{"formula": "polar orthorhombic (Pca21) Hf0.5Zr0.5O2 with uncompensated vacancies on 6.25% of the O sites", "case": "stress-free, one quasi-random Hf16Zr16O60 cell, single domain, axis 1 the long one and 3 along the polarization as counted from fluorite", "xc": "r²SCAN", "remark": "not checked against measurements", "piezoelectric tensor component d33 [pm/V]": -4.9, "piezoelectric tensor component d31 [pm/V]": -1.8, "piezoelectric tensor component d32 [pm/V]": -1.8, "piezoelectric tensor component d15 [pm/V]": -2.6, "piezoelectric tensor component d24 [pm/V]": 7.4, "d33,f piezo coefficient of a clamped thin film (c-axis direction) [pm/V]": -6.18}
{"formula": "amorphous-phase InGaZnO4", "case": "Ga atom (bonded to 4 O; to 5 O without the defect; 2.26 Å from the defect) at an O vacancy holding one H (charge +1; as H on metal; the missing O was bonded to 2 Ga and 2 Zn; nearest metals Zn at 1.7 Å, Ga at 1.7 Å, Ga at 2.3 Å, Zn at 2.6 Å and Zn at 3.6 Å)", "xc": "LAK on r2SCAN geometries", "remark": "such values missed their lab check; a learned potential made the glass; the sign means little, as η is near 1", "quadrupole interaction constant C_Q of the ⁷¹Ga nucleus [MHz]": -9.3}
{"formula": "(-111) face of bare monoclinic HfO2", "case": "ordered monolayer of the carboxylic acid C19H38O2 (R-COOH → RCOO* + H*, R = octadecyl, H* on a surface anion), molecular coverage 4.58 nm⁻², 2 per periodic cell", "xc": "rev-vdW-DF2", "remark": "this kind of calculation missed its lab check; such tilts were far too large", "average inclination of the tails to the substrate normal [degrees]": 41.5}
{"formula": "a-GaZnO (Ga:Zn = 1:2)", "case": "Zn atom (neighbours O at 1.88, 1.94, 1.97 and 2.01 Å; nearest metal Ga at 2.98 Å; 5.96 Å from the defect) at an O vacancy holding one H (charge 0; as H on metal; the missing O was bonded to 4 Zn; nearest metals Zn at 1.7 Å, Zn at 2.0 Å, Zn at 2.3 Å, Zn at 2.7 Å and Zn at 3.2 Å)", "xc": "LAK on r2SCAN geometries", "remark": "not checked against measurements; a learned potential made the glass; it may ionize in a larger cell; the isotropic part lacks core polarization; this form is never the stable one in HSE06", "isotropic ⁶⁷Zn hyperfine coupling constant [MHz]": 14.6, "smallest-magnitude principal value of the ⁶⁷Zn hyperfine tensor [MHz]": 13.2, "⁶⁷Zn HFC tensor principal value of intermediate magnitude [MHz]": 13.8, "⁶⁷Zn hyperfine coupling Azz (largest-magnitude principal value) [MHz]": 16.8}
{"formula": "Ir(MeCp)(cod) adsorbed on Ir(111)", "case": "cod: 1,5-cyclooctadiene", "xc": "rev-vdW-DF2", "remark": "this method missed its lab check on binding energies", "harmonic ΔG_ads at 200 °C, 10 Pa [eV]": 0.04, "harmonic ΔG_ads at 300 °C, 10 Pa [eV]": 0.33, "harmonic ΔG_ads at 400 °C, 10 Pa [eV]": 0.62}
{"formula": "amorphous indium gallium zinc oxide with an atomic ratio of In:Ga:Zn = 10:1:1", "case": "O atom (bonded to 4 In at 2.16 to 2.23 Å) (the higher in coupling of 2 such), defect-free, melt-quenched sample 2", "xc": "LAK on r2SCAN geometries", "remark": "such values missed their lab check; a learned potential made the glass", "NQCC C_Q for ¹⁷O [MHz]": 1.47}
{"formula": "Ta(N(CH3)2)4(NH) adsorbed on N-terminated ε-TaN(10-11)", "xc": "r2SCAN+rVV10//rev-vdW-DF2", "remark": "the same calculation in rev-vdW-DF2 missed its lab check; some starts fell apart, so it may be short-lived", "formation energy referenced to solid Ta and gas-phase CH4, NH3 and H2 [eV]": 2.46}
{"formula": "GaAs", "sg": "F-43m", "case": "interstitial He at the coherent twin boundary on (111), a rotation twin, charge 0, relative to its lowest site in the bulk", "xc": "HSE06 on r2SCAN geometries (VASP)", "remark": "not checked against measurements", "E_site (0.1 Å from the fault midplane toward the anion face, neighbors: 3 Ga + 3 As) [eV]": -0.206}
{"formula": "V_O–S complex near the a-SiO2/a-InGaZnO4 interface, model 2", "case": "depth in a-InGaZnO4 = 0.5 Å, relative to interface 2", "xc": "HSE", "remark": "one site in one model", "total spin moment in charge state 0 [μ_B]": 0.00, "distance from the S atom to its nearest bonded neighbor, Si, in the 0 charge state [Å]": 2.083, "Q(S) from IAO analysis, charge state 0 [e]": -0.39}
{"formula": "amorphous WO3 with an OH density of 4.1 nm⁻², as a model of native W oxide", "case": "reaction Hf(NMe2)4 → HfC8H24N4(H2)* (in which the surface's O-H bond parts, with what it took from the surface in brackets; Hf(NMe2)4 = tetrakis(dimethylamido)hafnium) at a full inhibitor layer of (dimethylamino)trimethylsilane (bound by SiMe3(NMe2) + H* → SiC3H9* + C2H7N; 2.7 per nm²), less one molecule per cell,, 1.46 nm² surface unit cell", "xc": "optB88-vdW//r2SCAN+rVV10", "remark": "not checked against measurements; one patch of a glass that a learned potential made", "reaction energy before product desorption, relative to the separated reactants [eV]": -0.90}
{"formula": "h-BN (monolayer, freestanding) with Sn_B and an adjacent H adatom", "xc": "HSE", "remark": "depends on the cell's size; a lower bound, as the guest's own compounds aren't counted; not checked against measurements", "formation energy when neutral (B-rich, with Sn from α-Sn and H from H2 gas) [eV]": 4.36, "formation energy when neutral (N-rich, with Sn from α-Sn and H from H2 gas) [eV]": 1.69}
{"formula": "rhombohedral Pb2ZrTiO6 (PZT 50/50)", "sg": "R3m, No. 160", "case": "W_Zr center, best-case growth conditions for incorporation, μ_W = -2.56 eV and μ_Zr = -6.26 eV with the elemental standard states as zero", "xc": "r2SCAN with HSE06 band edges", "remark": "not checked against measurements", "formation energy in the +2 charge state with the Fermi level at the valence band maximum [eV]": -4.50, "formation energy in the +1 charge state with the Fermi level at the valence band maximum [eV]": -1.55, "formation energy in the 0 charge state with the Fermi level at the valence band maximum [eV]": 1.56, "E_form (EF at midgap) [eV]": -0.63}
{"formula": "rutile titanium dioxide", "case": "V_O center, charge 0, spin 1, about C1 symmetry, nucleus: O with 3 Ti at 1.88 to 2.03 Å, 2.03 Å from the atom with the most spin", "xc": "r2SCAN on HSE06 geometries", "net spin within the atom's Voronoi cell [electrons]": 0.009}
{"formula": "gas-phase dissociation H2⁺ → H⁺ + H", "case": "parent molecule: hydrogen", "xc": "ωB97M-V//ωB97X-D3(BJ)", "remark": "not checked against measurements", "E_diss at 0 K [eV]": 2.54}
{"formula": "ion-pair process e⁻ + IrCl2(NH2) → [IrCl2]⁻ + [NH2]⁺ + e⁻ (gas phase)", "xc": "r2SCAN-D4//ωB97X-D3(BJ)", "remark": "not checked against measurements", "minimum energy thermochemically required for the reaction at 0 K [eV]": 10.88}
{"formula": "Mo(CO)(NO)* dissociation into Mo(NO)* and CO* on Mo(110)", "xc": "RPBE//rev-vdW-DF2", "activation energy from the adsorbed reactant [eV]": 1.14}
{"formula": "initially clean Cu(111) after adsorption of 1.5 Cl atoms per nm²", "case": "surface unit cell of 0.66 nm²", "xc": "RPBE//r2SCAN+rVV10", "remark": "r2SCAN+rVV10 missed its lab check on level shifts", "work function [eV]": 4.75, "work function change relative to the unmodified surface [eV]": 0.09}
{"formula": "Al-doped SiGe (F-43m, 3.7×10²⁰ cm⁻³, 1.56% of Si sites substituted)", "case": "ordered alloy, periodically repeated neutral dopants, lattice constants fixed at the undoped r2SCAN values, no SOC", "xc": "r²SCAN", "remark": "the same calculation in HSE06 missed its lab check", "calculated Δ(EC − EV) of the pristine host with the same density p of jellium-compensated holes [eV]": 0.008, "conductivity effective mass of the undoped host with an equal hole concentration in jellium [m0]": 0.299, "unscreened plasmon energy of the undoped host at matched hole density in a homogeneous neutralizing background [eV]": 1.30}
{"formula": "D022 NbPd3", "sg": "I4/mmm, No. 139", "xc": "GGA-PBEsol", "remark": "not checked against measurements", "total Fermi surface area, summed over both spins [Å⁻²]": 23.2, "average carrier speed at the Fermi level [×10⁵ m/s]": 5.37, "electronic density of states at the Fermi energy, N(EF) [states/(eV atom)]": 0.467}
{"formula": "gas-phase oxidative addition of HCl to IrCl(CO)2 to form IrHCl2(CO)2", "xc": "ωB97X-D3(BJ)", "Hirshfeld charge of the iridium atom in the product [e]": 0.22}
{"formula": "gas-phase reaction Co(CO)4 → Co(CO)3 + CO", "xc": "ωB97M(2)//PBE0-D3(BJ)", "remark": "the same calculation in ωB97M-V missed its lab check; far from the other functionals", "ΔH_rxn at 298 K [kJ/mol]": 194.0}
{"formula": "Ru (0001), bare", "case": "tricarbonyl(trimethylenemethane)ruthenium adsorbed on a full inhibitor layer of aniline (bound by aniline → C6H6N* + ½ H2; 1.9 per nm²), less one molecule per cell,, cell footprint 1.57 nm², gas pressure set to 10 Pa", "xc": "transition-state theory on optB88-vdW//r2SCAN+rVV10", "remark": "not checked against measurements; with estimated vibrations", "log10 θeq of the intact molecule at 250 °C, neglecting reactions": 0.0}
{"formula": "1,3-dimethylimidazol-2-ylidene adsorbed on diamond(100)-(2×1), with one H on each dimer atom", "case": "intact molecule, surface coverage 0.99 nm^-2", "xc": "ωB97M-V//r2SCAN+rVV10", "remark": "not checked against measurements", "adsorption energy, defined as E(adsorbate/surface) − E(surface) − E(free adsorbate) [eV]": -0.62}
{"formula": "wurtzite AlN with Zn on 12.5% of the cation sites and Si on 12.5% of the cation sites", "case": "stress-free, one quasi-random Al36Zn6Si6N48 cell, single domain", "xc": "r²SCAN", "remark": "not checked against measurements", "piezoelectric stress coefficient e33 [C/m2]": 1.22, "piezoelectric stress coefficient e31 [C/m2]": -0.53, "piezoelectric stress coefficient e15 [C/m2]": -0.30, "e31,f [C/m2]": -0.86}